BEEF-vdW gives Ni6CoPt (P-6m2) a total magnetic moment per atom of 0.7 Bohr magnetons per atom.
rVV10 gives an ultrathin sheet of B₂S₂O₉ (C2, No. 5) (3L) an electron affinity (EA) of 3.1 eV.
DFT (PBEsol) gives orthorhombic perovskite sodium iron trifluoride (100) (11.3 Å thin film) a total magnetic moment per atom of 0.8 Bohr magnetons per atom.
DFT (PBEsol) predicts that Pt₃In (P6₃/mmc, No. 194) has a near-Fermi-level density of states (DOS, window half-width ≈ 0.4 eV) of 0.664 states/eV per atom.
MS-B86bl predicts that In6AlAs2Sb5 (Cm) has a calculated E_LUMO − E_HOMO of 0.000 eV.
hybrid DFT (HSE06) predicts that Cs₂SnBrI₃ (Immm, No. 71) has a lattice parameter a of 5.874 Å, a b-axis length of 6.222 Å, a length of lattice vector c of 19.47 Å, a mass density of 3.944 g/cc, an average nearest-neighbour interatomic distance of 3.294 Å and a smallest interatomic separation of 2.937 Å.
DFT (PBEsol) gives Sc₅Pd₄Au (101) (P4/mmm, No. 123) (12.8 Å thin film) a vacuum work function of 3.8 eV.
N12 predicts that the (11-20) surface of Hg3ZnTe4 (R3m) (11.3 Å film) has an electron affinity (EA) of 4.1 eV.